Calculated properties

Cd2Hg2ZnS5 (Cm), (010) surface, 8.1 Å film by r2SCAN → electron affinity 4.4 eV
MgZn2Te3 (I-4m2), (100) surface, 8.7 Å film by MS0 → electron affinity 3.3 eV
MgPbBr4 (P2/m), sheet, 2 layers by LDA → electron affinity 4.0 eV
SrMg2I6, Br on the I site (BrI) (next to 2 Mg and 1 Sr) in a sheet, on 1 of 18 sublattice sites by SCAN → electron affinity 2.7 eV
Y2CF2, (11-20) slab, ~7 Å thick, indexed on the ordered crystal's axes, outermost Y replaced by Lu by PBEsol → electron affinity 2.1 eV
(11-20)-oriented PbSn2S3 surface (P-3m1), 4.1 Å thick film by HSE06 → electron affinity 3.1 eV
GaAl2B2N5 (Imm2), (010) surface, 14.3 Å film by r2SCAN+SOC → electron affinity 1.8 eV
(11-20)-oriented Si5C3 surface (P3m1), 6.3 Å thick film by PBEsol → electron affinity 4.6 eV
(100)-oriented BeZn2Te3 surface (Imm2), 4.2 Å thick film by PBEsol+D3 → electron affinity 2.9 eV
(010)-oriented anticotunnite Li2O surface, 7.7 Å thick film by r2SCAN+rVV10 → electron affinity 1.1 eV
Y2Se3 (C2/c), (010) surface, 6.0 Å film by HSE06 → electron affinity 2.8 eV
(010)-oriented Ba2MgAl2As4 surface (C2/m), 4.0 Å thick film by SCAN+rVV10 → electron affinity 2.2 eV
(100)-oriented Cu2CdGeS4 surface (I-42m), 13.6 Å thick film by r2SCAN → electron affinity 5.1 eV
SnGeSeTe (R3m), (010) surface, 8.3 Å film by PBEsol → electron affinity 4.1 eV
(100)-oriented SrS3 surface (Aea2), 10.1 Å thick film by HISS → electron affinity 2.8 eV
ordered MoSe0.5Te1.5 (Cm), 2D sheet, 1 ML by v2-sregTM (remark: doubtful) → electron affinity 4.1 eV